At the r2SCAN+rVV10 level, InYbCs$_2$I$_6$ in No. 225 shows a mean Bader charge (Cs) of 0.87 e, a mean Bader charge (Yb) of 1.63 e, a mean Bader charge (In) of 0.83 e and a mean Bader charge (I) of -0.70 e.
According to r2SCAN, Cr2MnNi9 in P4/mmm has a site moments (Cr) of 2.47 μB and a site moments (Mn) of 3.58 μB.
According to r2SCAN, Al$_5$Zn$_6$Ag in No. 12 has a unscreened plasma energy of free electrons of 8.46 eV, a least unscreened plasma energy over polarisations of 8.16 eV, a lowest plasmon of 14.31 eV, a plasmonic quality −ε1/ε2 at 633 nm of 1.4, a sunlight absorbed by an opaque piece of 14 % and a daylight through a 10 nm film of 13 %.
According to r2SCAN, Al$_6$GaAg$_3$ in No. 164 has a nearest neighbours (Ag–Al) of 2.77 Å and a nearest neighbours (Ga–Al) of 2.83 Å.
At the r2SCAN+rVV10 level, Al$_2$Se$_2$ICl in No. 8 shows a nearest neighbours (Al–Cl) of 2.10 Å, a nearest neighbours (Al–Se) of 2.44 Å and a nearest neighbours (Al–I) of 2.47 Å.
At the r2SCAN+U level, RbFe$_3$Se$_2$O$_{14}$H$_6$ in No. 166 shows an other spins edge below the valence band top of 0.51 eV and an other spins edge above the conduction band bottom of 0.14 eV.
At the r2SCAN level, YAgPb in P-62m shows a states at the Fermi level of 0.13 per eV per atom.
At the r2SCAN level, SnRhSr in No. 129 shows a bulk modulus of 52 GPa.